formula & functional & E$_{c}$(Ga0.75Al0.25Sb) - E$_{c}$(InSb0.125As0.875) [eV] & E$_{v}$(InSb0.125As0.875) - E$_{v}$(Ga0.75Al0.25Sb) [eV] & calculated bandgap of InSb0.125As0.875 [eV] & calculated bandgap of Ga0.75Al0.25Sb [eV] \\
\hline
InSb$_{0.125}$As$_{0.875}$/Ga$_{0.75}$Al$_{0.25}$Sb heterojunction (substrate: InAs(001)) & HSE06 + spin-orbit coupling & 1.10 & -0.336 & 0.136 & 0.898 \\